Calculated properties

formula, case, method, remark, result
bilayer α-In2Se3 (tetrahedral sides facing away from each other) sliding from AbBcA BaCcB to AbBcA CbAaC stacking, "εxx = εyy = +2%, atomic planes listed from the bottom, A/B/C for anions and a/b/c for cations", DFT (LDA), not checked against measurements; a change to the β form may be easier than sliding, E_barrier for interlayer sliding 29.27 meV per unit cell; barrier height per unit area along the sliding path 2.049 meV/Å^2
a bilayer of α-In2Se3-type Ga2S3 (fourfold side up) on α-In2Se3-type Ga2S3 (fourfold side down) sliding from AbBcA BcAaB to AbBcA CaBbC stacking, "sites lettered from the bottom, anions in capitals", r2SCAN+rVV10, not checked against measurements; a change to the β form may be easier than sliding, sliding barrier (out of AbBcA BcAaB stacking) 17.03 meV per unit cell; sliding barrier per area (out of AbBcA BcAaB stacking) 1.523 meV/Å²; sliding barrier (out of AbBcA CaBbC stacking) 12.89 meV per unit cell
antiparallel BL HfS2 in the AbC AcB → AbC BaC sliding transition, "1 GPa pressure applied perpendicular to the layers, first letter is the lowest site, anion sites in capitals", rev-vdW-DF2, not checked against measurements; sensitive to the choice of valence shells, E_barrier for interlayer sliding 17.25 meV per unit cell; barrier height per unit area along the sliding path 1.522 meV/Å^2; ideal interlayer shear strength 367 MPa
bilayer of α-In2Se3-type In2S3 (fourfold side up) on α-In2Se3-type In2S3 (fourfold side down) sliding from AbBcA BaCcB to AbBcA CbAaC stacking, "anion positions in capital letters, lowest atomic plane first", DFT (LDA), "not checked against measurements; a layer's own planes slip at some shifts, so it may keep its form only by symmetry; a change to the β form may be easier than sliding", E_barrier for interlayer sliding 22.70 meV per unit cell; barrier height per unit area along the sliding path 1.792 meV/Å^2
bilayer of α-In2Se3-type Ga2Se3 (fourfold side down) on α-In2Se3-type Ga2Se3 (fourfold side up) sliding from AcBbA BcCaB to AcBbA CaAbC stacking, "anion positions in capital letters, lowest atomic plane first", r2SCAN+rVV10, not checked against measurements; a change to the β form may be easier than sliding, E_barrier for interlayer sliding 15.14 meV per unit cell; barrier height per unit area along the sliding path 1.226 meV/Å^2
parallel-oriented WS2 bilayer during a lateral shift of its top layer from AbA BcB to AbA CaC stacking, "0.5 GPa pressure applied perpendicular to the layers, first letter is the lowest site, anion sites in capitals", rev-vdW-DF2, not checked against measurements; sensitive to the choice of valence shells, E_barrier for interlayer sliding 18.36 meV per unit cell; barrier height per unit area along the sliding path 2.109 meV/Å^2; ideal interlayer shear strength 583 MPa
parallel bilayer of WSi2N4 on MoSi2N4 sliding from AbBcBbA BcCaCcB to AbBcBbA CaAbAaC stacking, "stacking sequence read from the bottom up, capital letters denote anions, lattice-matched by strain", r2SCAN+rVV10, not checked against measurements, sliding barrier (out of AbBcBbA CaAbAaC stacking) 12.61 meV per unit cell; sliding barrier per area (out of AbBcBbA CaAbAaC stacking) 1.740 meV/Å²; sliding barrier (out of AbBcBbA BcCaCcB stacking) 12.58 meV per unit cell; peak interlayer shear stress (out of AbBcBbA CaAbAaC stacking) 521 MPa
a parallel bilayer of BN sliding from Ab Bc to Ab Ca stacking, "under a vertical pressure of 1 GPa, sites lettered from the bottom, anions in capitals", rev-vdW-DF2, not checked against measurements; sensitive to the choice of valence shells, E_barrier for interlayer sliding 5.46 meV per unit cell; barrier height per unit area along the sliding path 1.002 meV/Å^2; ideal interlayer shear strength 344 MPa
antiparallel BL SnSe2 in the AbC AcB → AbC BaC sliding transition, "1 GPa pressure applied perpendicular to the layers, first letter is the lowest site, anion sites in capitals", rev-vdW-DF2, not checked against measurements; sensitive to the choice of valence shells, E_barrier for interlayer sliding 38.57 meV per unit cell; barrier height per unit area along the sliding path 3.023 meV/Å^2; ideal interlayer shear strength 679 MPa
antiparallel two-layer stack whose upper PtSe2 layer glides over the lower HfSe2 layer from AbC AcB to AbC BaC stacking order, "stacking sequence read from the bottom up, capital letters denote anions, lattice-matched by strain", r2SCAN+rVV10, not checked against measurements, sliding barrier (out of AbC AcB stacking) 24.35 meV per unit cell; sliding barrier per area (out of AbC AcB stacking) 2.036 meV/Å²; sliding barrier (out of AbC BaC stacking) 8.50 meV per unit cell; peak interlayer shear stress (out of AbC AcB stacking) 410 MPa